1. SiH2Br adsorbed on Mo(110): rev-vdW-DF2 (remark: some starts fell apart, so it may be short-lived) shortest Si–Mo bond length between adsorbate and surface 2.50 Å, shortest H–Mo bond length between adsorbate and surface 1.84 Å, r_max(Si–H), adsorbate-internal bonds 1.74 Å, Si–Br bond length in the adsorbate 2.24 Å
2. SiH3N(CH3)2(ads) on Mo5Si3(110) with Si termination: rev-vdW-DF2 (remark: some starts fell apart, so it may be short-lived) shortest Si–Mo bond length between adsorbate and surface 2.52 Å, shortest H–Mo bond length between adsorbate and surface 1.77 Å, r_max(C–N), adsorbate-internal bonds 1.46 Å, N–Si bond length in the adsorbate 1.73 Å, r_max(Si–H), adsorbate-internal bonds 1.77 Å